Simulation summary

silver tin antimonide (Ag<sub>4</sub>SnSb) (#123) | r2SCAN (remark: without LO-TO splitting) | maximum zone-center phonon frequency (no LO-TO splitting): 148 1/cm
Be5Se2Te3 (I-4m2) | MGGAC | directionally averaged hole effective mass (harmonic mean): 0.393 m_e
CaGeP<sub>2</sub> (#122) | PBEsol | volume per atom: 22.3 Å3/atom
AsVO4 (I41/amd) | HSE06 | calculated energy band gap: 2.43 eV